Simulation summary

We ran MACE-MPA-0 (machine-learned potential) on cubic CsPbF3 (space group Pm-3m) (-0.75% biaxial strain in the (001) plane) and found that its E_strain is 0.755 meV per atom and its average in-plane normal stress (+ tensile, − compressive) is -0.694 GPa.

When CoPtB2 (space group #11) (keeping the FeCoB2 lattice) is calculated with PBE, the ⟨dNN⟩ is 1.941 Å and the mean bond length between the Pt site and its 7 nearest neighbours is 2.154 Å.

When ScBN2 (space group #166) is calculated with rev-vdW-DF2 (remark: doubtful: it includes the strain energy of another functional's geometry), the heat of formation is -0.5 eV atom⁻¹.

We ran PW91 on NaIn (space group Pmmn) and found that its DOS near EF (about ±0.2 eV) is 0.396 states/eV per atom.